| Crystal | Functional | Result |
|---|---|---|
| 3C-SiC, doped with 10^20.15 cm⁻³ Al, grown at 1600 °C with anion share 1 | VASP (PBEsol) | log10 of the holes per cm³ 20.15; log10 of the solubility per cm³ 20.08; supersaturation 0.0426 eV |
| 10^20.6 cm⁻³ Nb-doped WSe2 from growth at 1100 °C and anion share 0.65 | Our DFT code (r²SCAN) | log10 of the holes per cm³ 20.60; acceptor level 0.0823 eV; supersaturation -0.328 eV |